Calculations on the reaction C4H4N* + H2 → pyrrole + H* at a full inhibitor layer of pyrrole (bound by pyrrole → C4H4N* + ½ H2; 4.6 per nm²) on pristine Mo(110) (lateral cell area 1.54 nm², under 10 Pa of gas) with transition-state theory on rev-vdW-DF2//r²SCAN+rVV10 (remark: r2SCAN+rVV10 missed its lab check on layers' densities and losses) yield an Arrhenius desorption energy E_des of the gaseous product, T = 250 °C of 0.46 eV and a common logarithm of k_des in s⁻¹ for the volatile product at 250 °C of 11.2. With r²SCAN+rVV10, we obtain for butyl(dimethylamino)dimethylsilane adsorbed on pristine Cu(111) (1.48 nm² supercell) a d_min(N_molecule–Cu_surface) of 2.30 Å, a maximum Si-N bond elongation upon adsorption of 4 % and a Bader charge of the adsorbate of -0.01 e. With optB88-vdW//r²SCAN+rVV10, we obtain for the reaction O-H* + MoO2Br2 → O-MoOBr2(OH)* on β-Si₃N₄(0001) with 6.0 × 10¹⁴ cm⁻² OH and 6.0 × 10¹⁴ cm⁻² NH (1.50 nm² supercell) (remark: not checked against measurements; the slab has a lower form) a reaction energy from the separated reactants to the adsorbed products of -0.56 eV. Calculations on BCl₂Br → BCl₂ + Br (gas phase) with ωB97M-V//ωB97X-D3(BJ) (remark: not checked against measurements) yield a BDE(0 K) of 4.28 eV. Calculations on wurtzite-type AlN with ytterbium substituted on 8.33% of the cation sites (fully relaxed, single Al₄₄Yb₄N₄₈ SQS, single domain) with LDA (remark: not checked against measurements) yield a piezoelectric coefficient e33 of 1.87 C/m2, a piezoelectric coefficient e31 of -0.72 C/m2, a piezoelectric coefficient e15 of -0.35 C/m2 and a piezoelectric stress constant e31,f of a clamped thin film of -1.44 C/m2. Calculations on polar orthorhombic (Pca21) HfO2 with Y on 6.25% of the cation sites, Sc on 6.25% of the cation sites and compensating vacancies on 3.12% of the O sites (stress-free, one quasi-random Hf28Y2Sc2O62 cell) with r²SCAN+rVV10 yield an effective coordination number of Y of 6.5, a mean bond length at Y sites of 2.272 Å, an effective coordination number of Hf of 6.6, a mean bond length at Hf sites of 2.125 Å, an effective coordination number of Sc of 6.2 and a mean bond length at Sc sites of 2.122 Å. Calculations on the reaction O-H* + HfCl4 → O-HfCl3* + HCl at a full inhibitor layer of trimethoxy(phenyl)silane (bound by SiPh(OMe)3 + H* → SiC8H11O2* + CH4O; 2.1 per nm²) on amorphous SiO2 with 4.1 OH per nm² (1.45 nm² cell, gas at 10 Pa) with transition-state theory on optB88-vdW//r²SCAN+rVV10 (remark: not checked against measurements; one patch of a glass that a learned potential made; the slab has a lower form; with estimated vibrations) yield a log10 of the site-normalised net rate (s⁻¹) at 150 °C, parallel reactions not considered of 4.1, a log10 of the site-normalised net rate (s⁻¹) at 250 °C, parallel reactions not considered of 4.1 and a log10 of the site-normalised net rate (s⁻¹) at 350 °C, parallel reactions not considered of 3.9. Calculations on an In atom (neighbours O at 2.08, 2.10, 2.14, 2.20 and 2.25 Å; nearest metal Zn at 3.11 Å; 5.16 Å from the defect) at an O vacancy (charge +1; the missing O was bonded to 2 In and 2 Zn; nearest metals In at 1.7 Å, Zn at 2.2 Å, Zn at 2.5 Å, In at 2.6 Å and Zn at 2.9 Å) in amorphous In-Zn-O with In:Zn = 1:2 with HSE06 on r²SCAN geometries (remark: not checked against measurements; a learned potential made the glass; it may ionize in a larger cell; this method's Ga and In couplings were 30 to 70% too small in two measured radicals; the isotropic part lacks core polarization; this form is never the stable one in HSE06) yield an isotropic ¹¹⁵In HFCC of 25.8 MHz, a weakest principal hyperfine coupling to the indium-115 nucleus of 25.3 MHz, a ¹¹⁵In hyperfine coupling tensor principal component (intermediate in magnitude) of 25.6 MHz and an A_max(¹¹⁵In) (hyperfine principal value of largest magnitude) of 26.6 MHz. Calculations on monoclinic P21/c ZrO₂ co-doped with Gd (12.5%) and Ta (12.5%) on the cation sublattice (zero external stress, random alloy modelled by one Zr₂₄Gd₄Ta₄O₆₄ SQS) with r²SCAN+rVV10 (remark: not checked against measurements; 4f levels left out) yield a computed VBM–CBM gap (counting any defect levels) of 3.91 eV. With B2GP-PLYP-D3(BJ)//ωB97X-D3(BJ), we obtain for the gas-phase dissociative electron attachment e⁻ + BMe2(NMe3) → BMe2⁻ + NMe3 (remark: not checked against measurements) a thermodynamic threshold (T = 0 K) of 1.04 eV. With ωB97M-V//ωB97X-D3(BJ), we obtain for the gas-phase dissociation In(SiCl3)Cl2 → InCl2 + SiCl3 (remark: not checked against measurements) a BDE(0 K) of 2.57 eV. Calculations on polar o-ZrO₂ co-doped with cation-site Al (12.5%) and anion-site F (6.25%) (σ = 0, Zr₂₈Al₄O₆₀F₄ SQS (one configuration), monodomain, direction 1 = longest axis, direction 3 = +P defined from the fluorite structure) with r2SCAN (remark: not checked against measurements; the polar phase is strongly distorted; a more distorted form of the stress-free polar phase is lower) yield a film piezoelectric modulus d33,f under substrate clamping, along c of -5.86 pm/V. Calculations on the gas-phase reaction Ga(CF3)Cl2 → Ga(CF3)Cl + Cl with a collision-limit estimate on CCSD(T)//PBE0-D3(BJ) (remark: not checked against measurements) yield a log10 k_∞ (s⁻¹), upper bound, 200 °C of -28.8, a log10 k_∞ (s⁻¹), upper bound, 300 °C of -20.8 and a log10 k_∞ (s⁻¹), upper bound, 400 °C of -15.3. With rev-vdW-DF2, we obtain for an adlayer of atomic C on Si-terminated MnP-type RhSi(011) (axes b < a < c) (surface cell area 1.58 nm²) (remark: not checked against measurements; the surface itself rearranges; at best metastable in rev-vdW-DF2) an E_f per adsorbate at 10.7 nm⁻² (average, referenced to CH₄(g) and H₂(g)) of 3.00 eV. Calculations on AlMe2(OiPr) adsorbed on fluorinated monoclinic HfO2(-111), with 18.3 F per nm² (coverage 0.76 × 10¹⁴ cm⁻², molecular state) with rev-vdW-DF2//r²SCAN+rVV10 (remark: not checked against measurements; counts from the monomer, though the vapour can be largely dimers; the surface is metastable, as it has a lower form; a bond of the surface opens) yield an adsorbate binding energy E_b (more negative = stronger binding) of -2.11 eV. Calculations on the product complex of the gas-phase ligand exchange HfF4 + AlH(CH3)2 → HfHF3 + Al(CH3)2F (singlet) with ωB97M-V//ωB97X-D3(BJ) (remark: not checked against measurements) yield a relative enthalpy at 298 K (vs. separated reactants) of -132.0 kJ mol⁻¹. Calculations on V_Al-V_Re divacancy in Al₆Re (Cmcm) with r²SCAN + transition-state theory with r²SCAN vibrations (remark: this method missed its lab check on diffusion in compounds; a lower path may exist; may depend on the cell's size; uses lower magnetic states in which it wasn't relaxed) yield a lg D of the migrating defect in the [010] direction (b axis), D in cm² s⁻¹, 300 °C of -32.4. With ωB97X-D3(BJ), we obtain for gaseous AlClBr⁻ (singlet, anion of: bromochloroaluminium) a Hirshfeld charge on Al of -0.14 e, a Hirshfeld charge on Cl of -0.42 e and a Hirshfeld charge on Br of -0.45 e. Calculations on a Si atom (bonded to 3 H and N, and to O of the surface) of intact adsorbed SiH3(NMe2) on amorphous InGaZnO₄ bearing 6.9 OH groups per square nanometer (adsorbate coverage of 0.86 per nm²) with r²SCAN ΔSCF on r²SCAN+rVV10 geometries (remark: not checked against measurements; one small patch, and a learned potential made the glass; the surface is metastable, as it has a lower form; partly dissociated, with a bond stretched by over 18%) yield a core-level Si 2p3/2 binding-energy shift (relative to Si bonded to 3 H and N in gaseous SiH3(NMe2)) of -0.89 eV, an initial-state part of the Si 2p3/2 shift (relative to Si bonded to 3 H and N in gaseous SiH3(NMe2)) of 0.37 eV and a final-state (screening) part of the Si 2p3/2 shift (relative to Si bonded to 3 H and N in gaseous SiH3(NMe2)) of -1.26 eV. Calculations on cleavage of the Ga–O bond by the oxygen atom of NH₂OH in a Ga(OH)₂(H₂O)-OGa(OH)₂(H₂O) cluster representing Ga₂O₃ in water (pathway with the entering group first bound to the metal, at 1 M etchant with 3 more explicit waters) with PBE0-D3(BJ)/SMD//B3LYP-D4 (remark: this method missed its lab check; includes the metal's uptake of water; the metal may hold too few waters; forms with a further bridge, which can be much lower, were left out) yield a product-complex free energy at 25 °C, referenced to the free reactants of -4.3 kJ mol⁻¹. Calculations on the elementary step cyclo[CH₂CH₂CHCHCH₂CHCHCH]* ⟶ cyclo[CH₂CHCHCHCH₂CHCHCH]* + H* on the Al-terminated (001) facet of θ-phase CuAl₂ with rev-vdW-DF2 (remark: this method missed its lab check) yield an E_a from the adsorbed reactant of 1.21 eV. Calculations on a freestanding 0.45-nm-thick (110)-oriented thin film of moly disilicide (I4/mmm) (2 monolayers) with RPBE on rescaled r²SCAN geometries (remark: not checked against measurements) yield an excess energy with respect to bulk at 0 K of 0.736 eV per atom and an energy relative to bulk, normalised to the nominal surface area (T = 0 K) of 1.96 J m-2. With ωB97M-V/C-PCM//B3LYP-D4 with no outer waters, we obtain for the reaction [Ni(H₂O)₆]²⁺ + C₂F₃O₂⁻ ⇌ [Ni(C₂F₃O₂)(H₂O)₅]⁺ + H₂O in aqueous solution (ligand, in any protonation state: trifluoroacetate) (remark: the same calculation in ωB97M-V/SMD missed its lab check) a log10 of the association constant at 25 °C of 6.8. Calculations on the reaction Rh(CH3CH(CH2)CH3)* → Rh* + CH3CH(CH2)CH3* on Al/Rh-terminated RhAl(110) with RPBE//rev-vdW-DF2 yield an E_a from the adsorbed reactant of 1.08 eV.